crystal & symmetry & case & functional & remark & N2 dissociation TS energy (RPBE) [eV] \\
\hline
La4AlTe3(100) surface & Pm-3m & - & RPBE & on the La2AlTe side of (100), next to La, at a higher saddle than the lowest, with the bond at 1.17 Å & 0.21 \\
A15 Mo3Os & Pm-3n & (100) surface & RPBE & on the Mo2Os side of (100), next to Mo and Os, at a higher saddle than the lowest, with the bond at 1.78 Å & 0.03 \\
hexagonal tungsten disilicide(0001) surface & P6_222 & - & RPBE & on (0001), nearest to Si and W, at a higher saddle than the lowest, with the bond at 1.21 Å & 0.79 \\
La7In3O2(010) surface & Cmmm & - & RPBE & on (010), next to La, at a higher saddle than the lowest, with the bond at 1.25 Å & 0.49 \\
Th2Co2In & Cmmm & (010) surface & RPBE & on the Th side of (010), next to Co and Th, at a higher saddle than the lowest, with the bond at 1.20 Å & 0.25 \\
Sc2Co3Ga(0001) surface & R-3m & - & RPBE & on (0001), next to Co and Sc, at a higher saddle than the lowest, with the bond at 1.25 Å & 0.00 \\
Sc2Co3Si & P63/mmc & (10-12) surface & RPBE & on (10−12), next to Co and Sc, at a higher saddle than the lowest, with the bond at 1.27 Å & 0.01 \\
Mn2Fe7Si3 & P-1 & (010) surface & RPBE & on the MnFe side of (010), next to Mn, at a higher saddle than the lowest, with the bond at 1.19 Å & 0.24 \\
U3Hf5C8 & C2/m & (001) surface & RPBE & on (001), next to C and U, at a higher saddle than the lowest, with the bond at 1.24 Å & 0.58 \\